DFT results

1. Nb3Te4 (P6_3/m, No. 176): r2SCAN+rVV10 optical absorption per unit volume of a small spherical particle in water between 400 and 700 nm 11 μm²/μm³, optical absorption per unit volume of a small spherical particle in water between 700 and 1350 nm 2.9 μm²/μm³
2. InPd2Sc4Zn (R-3m, No. 166): r²SCAN optical absorption per unit volume of a small spherical particle in water between 400 and 700 nm 21 μm²/μm³, optical absorption per unit volume of a small spherical particle in water between 700 and 1350 nm 13 μm²/μm³
3. Co2NNiPt (P4/mmm, No. 123): r²SCAN optical absorption per unit volume of a small spherical particle in water between 400 and 700 nm 16 μm²/μm³, optical absorption per unit volume of a small spherical particle in water between 700 and 1350 nm 4.4 μm²/μm³
4. Sc4ZrCo5 (P4/mmm): r²SCAN optical absorption per unit volume of a small spherical particle in water between 400 and 700 nm 11 μm²/μm³, optical absorption per unit volume of a small spherical particle in water between 700 and 1350 nm 7.1 μm²/μm³